{"compound": "MnNiCl2I2", "space_group": "Cm", "method": "rev-vdW-DF2", "formation energy [eV/atom]": -0.70}
{"compound": "tetragonal Ga₂AlAs₂Sb", "space_group": "I4̄m2", "method": "PET-OMAD-S (machine-learned potential)", "formation energy [eV/atom]": -0.27}
{"compound": "(110)-oriented tetragonal Ta₂W surface", "space_group": "P4/mmm", "system": "9.2 Å film", "method": "r2SCAN+rVV10", "work function [eV]": 4.92}
{"compound": "monoclinic BiSb₃Se₄Te₂", "space_group": "Pm", "method": "r²SCAN", "remark": "doubtful: it includes the strain energy of another functional's geometry", "formation energy [eV/atom]": -0.22}
{"compound": "orthorhombic AuIn₂Sn₂", "space_group": "Fmm2", "method": "GGA-PBE", "remark": "doubtful", "density of states within about 0.4 eV of the Fermi level [states/eV per atom]": 0.467}
{"compound": "In2GaAlN4", "space_group": "I-4", "method": "HSE06+D4", "computed widest gap near the Fermi level [eV]": 1.923, "computed gap between filled and empty levels [eV]": 1.923}
{"compound": "zhangpeishanite (BaFCl)", "system": "(100)-oriented surface, 11.1 Å film", "method": "GGA-PBE", "ionization potential [eV]": 6.15}
{"compound": "Ta₃CrTe₈", "system": "two-dimensional (2D) nanosheet", "method": "PW91", "remark": "not the ground state; doubtful: it includes the strain energy of another functional's geometry", "formation energy [eV/atom]": -0.27}
{"compound": "tetragonal ordered Hf₀.₂₅Zr₀.₂₅Ti₀.₅N", "space_group": "I4̄m2", "method": "GGA-PBE", "density of states within about 0.4 eV of the Fermi level [states/eV per atom]": 0.411}
{"compound": "La3YZr4O14", "space_group": "R-3m", "method": "PW91", "remark": "doubtful: it includes the strain energy of another functional's geometry", "formation energy [eV/atom]": -3.62}
{"compound": "Pb3Sn2S5", "space_group": "C2/m", "method": "optB86b-vdW", "computed band gap [eV]": 0.00}
{"compound": "rhombohedral ordered Mg₀.₃₇₅Cd₀.₆₂₅Se₀.₂₅Te₀.₇₅", "space_group": "R3m", "method": "HSE06@PBE", "computed widest gap near the Fermi level [eV]": 1.384, "computed gap between filled and empty levels [eV]": 1.384}
{"compound": "(001)-oriented monoclinic ordered RuGe₀.₅Si₀.₅ surface", "space_group": "P2₁", "system": "9.7 Å film", "method": "HSE", "ionization potential [eV]": 4.92}
{"compound": "tetragonal Cu₃Mg₂CdP₄", "space_group": "P4̄2m", "method": "LDA", "remark": "doubtful: it includes the strain energy of another functional's geometry", "formation energy [eV/atom]": -0.02}
{"compound": "orthorhombic Cs₃Rb₃Cl₃IBr₂", "space_group": "Cmm2", "method": "HSE06+D4", "computed band gap [eV]": 5.41}
{"compound": "(010)-oriented monoclinic ordered Al₀.₅Ga₀.₅As surface", "space_group": "Cm", "system": "11.9 Å film", "method": "GLLB-SC", "computed band gap [eV]": 2.37}